Computed values

Al₂LuO₆Y (R32)
functional: LAK
volume: 10.2 Å^3/atom

CuGaOSe (R3m), at p = 6 GPa
functional: DFT-PBEsol
volume: 15.2 Å^3/atom